DFT results

PBEsol predicts that a neutral S vacancy (site 1 of 4) in CdZn3S4 [R3m] (32-atom cell, from the pure elements) has an E<sub>f</sub> of 3.77 eV.
WC gives the ZrZn<sub>3</sub>(0001) surface [P6<sub>3</sub>/mmc, No. 194] (thickness t = 4.3 Å) (remark: doubtful: it includes the strain energy of another functional's geometry) a surface energy per unit area of 1.50 J/m^2.
PBEsol gives the Y<sub>5</sub>NiSe<sub>4</sub>(110) surface [I4/m, No. 87] (thickness t = 12.6 Å) an electronic DOS in a window of about ±0.2 eV centered on the Fermi energy of 0.739 states/eV per atom.
r2SCAN predicts that an Ar<sub>i</sub>[0] center in MgH<sub>4</sub>O<sub>2</sub>Br<sub>2</sub> [C2/m, No. 12] (supercell size: 27 atoms, reference: pure elements) (remark: doubtful: it includes the strain energy of another functional's geometry) has an E<sub>f</sub> of 0.82 eV.
v2-sregTM predicts that a slab model of the (110) surface of La<sub>2</sub>AgCu (thickness of about 8 Å, with substitution of the outermost Ag by Au) (remark: doubtful) has an electronic DOS in a window of about ±0.2 eV centered on the Fermi energy of 1.134 states/eV per atom.
r2SCAN predicts that NbW<sub>3</sub>C<sub>4</sub> [Fmm2, No. 42] has a formation energy per atom of -0.23 eV atom⁻¹.
rev-vdW-DF2 predicts that a v<sub>Sn</sub>[0] center in SnGePbSi<sub>5</sub> [Cm, No. 8] (supercell of 32 atoms) has an electronic DOS in a window of about ±0.4 eV centered on the Fermi energy of 0.243 states/eV per atom.
r²SCAN+SOC predicts that the Sr<sub>2</sub>Pd(101) surface [I4/mcm, No. 140] (thickness t = 7.6 Å) (remark: doubtful: it includes the strain energy of another functional's geometry) has a surface energy per unit area of 0.52 J/m^2.
HSE06 gives the Cd<sub>3</sub>Hg<sub>2</sub>S<sub>3</sub>Se<sub>2</sub>(100) surface [C2, No. 5] (thickness t = 18.8 Å) a surface energy per unit area of 0.51 J/m^2.
HSE06 predicts that a v<sub>In</sub>[0] center in InAlPSb [P3m1, No. 156] (supercell of 36 atoms) has an electronic DOS in a window of about ±0.4 eV centered on the Fermi energy of 0.143 states/eV per atom.
r2SCAN predicts that a two-dimensional (2D) nanosheet of diphosphorus trisulfide [Pmn2<sub>1</sub>, No. 31] (thickness 1 layer) has an EA of 3.49 eV.
BEEF-vdW predicts that ScZr<sub>2</sub>Bi [Cmcm, No. 63] has an electronic DOS in a window of about ±0.2 eV centered on the Fermi energy of 0.970 states/eV per atom.